DFT results

Compound & Symmetry & System & Theory & Remark & Result \\
\hline
Al3Sc & Pm-3m, cubic & isolated 1.89 nm thick (111) slab, thickness of 8 atomic planes & PBEsol on rescaled r2SCAN geometries & - & electronic density of states at the Fermi energy, N(E_F) 0.394 states/(eV atom) \\
reaction Pt(MeCp)(CH3)3* + H* → Pt(CH3)3* + MeCpH* on Si-terminated PtSi(011) (axes b < a < c) & - & MeCpH: 1-methylcyclopentadiene & rev-vdW-DF2 & this method missed its lab check; the saddle is only one stage's, and another may be higher; a much lower path may exist; DFT didn't follow the whole path & E_TS − E_IS, with the reactants adsorbed separately as the initial state 1.44 eV \\
the sublimation 1/3 Al3(OMe)3Cl6(s) → AlCCl2H3O(g) & - & molecular crystal, space group P21/c, 4 formula units per primitive cell & r2SCAN-D4//rev-vdW-DF2 & the same calculation in rev-vdW-DF2 missed its lab check on differences between like compounds & electronic sublimation energy (no vibrational corrections) 205.8 kJ mol⁻¹; sublimation enthalpy ΔH_sub at 298 K 199.4 kJ mol⁻¹ \\
alpha-Al2O3 & R-3c & As on O's site, charge -1, no free-carrier scattering, 1e20 defects/cm³, averaged over directions & PBEsol (partly with r2SCAN force constants) + T-matrix and Boltzmann transport & the same calculation in r2SCAN missed its lab check on dopants that give free carriers; the defect's scattering is probably a little low & lattice thermal conductivity κ_L at room temperature for a boundary mean free path of 20 nm 9.41 W/(m K); lattice thermal conductivity κ_L at room temperature for a boundary mean free path of 100 nm 13.8 W/(m K); lattice thermal conductivity κ_L at room temperature for a boundary mean free path of 1000 nm 19.5 W/(m K) \\
alpha-quartz SiO2 & P3_221, trigonal & Hf-on-Si substitution adjacent to a P-on-Si substitution, charge +1, atom: P with 4 O at 1.51 to 1.54 Å, part of the defect & r2SCAN ΔSCF & such values missed their lab check, which had only other elements & P 2p core-level binding energy shift relative to substitutional P on the Si site in charge state +1 -0.39 eV; P 2p BE shift due to initial-state effects, relative to the P-on-Si defect at q = +1 -0.35 eV; final-state contribution to the P 2p core-level shift relative to P on the Si site in charge state +1 -0.04 eV \\
amorphous Ga-Zn oxide (Ga:Zn = 1:5) & - & O atom (bonded to 4 Zn; 3.57 Å from the defect) (the higher in shift of 2 such) at an O vacancy holding one H (charge -1; as H on metal; the missing O was bonded to 4 Zn; nearest metals Zn at 1.4 Å, Zn at 1.6 Å, Zn at 1.8 Å, Zn at 2.2 Å and Zn at 3.6 Å) & r²SCAN & not checked against measurements; a learned potential made the glass; metals trap two of the electrons, and in HSE06 such forms are almost never as stable as charge +1; without the cell's charged background, about 0.2 eV higher per unit of positive charge; with the core hole its sign may differ & O 1s BE shift (initial state only) vs. mean O BE of the defect-free film 0.03 eV; defect-induced initial-state shift in the O 1s binding energy of the same atom -0.13 eV \\
clean Si(001)-2×1 terminated by a monolayer of Ge & - & reaction P2(g) → P2* (adsorption of a growth species), 2.36 nm² surface cell & RPBE//r2SCAN+rVV10 & not checked against measurements & energy change on adsorption ΔE -1.45 eV \\
gas-phase oxidative addition MoCp(CO)(NO) + CH4 → MoH(CH3)Cp(CO)(NO) & - & - & PBE0-D3(BJ)//ωB97X-D3(BJ) (ωB97X-V for some structures) & the same calculation in ωB97M-V missed its lab check on activation energies & relative enthalpy ΔH of the singlet TS in step 2 of 2 at 298 K (separated reactants as zero) -13.5 kJ mol⁻¹ \\